We ran r2SCAN+rVV10 on the reaction [C4H9O3P]H* + RuO4 → [C4H9O3P]ORuO2(OH)* at a full inhibitor layer of butylphosphonic acid (bound by BuPO3H2 + OH* → PC4H10O3* + H2O; 3.4 per nm²) on amorphous SiO2 with 4.1 OH per nm² (1.45 nm² cell) (remark: one patch of a glass that a learned potential made; the slab has a lower form) and found that its reacting H–O bond distance at the saddle point is 1.15 angstrom, its reacting C–O bond distance at the saddle point is 2.44 angstrom and its reacting C–H bond distance at the saddle point is 1.44 angstrom.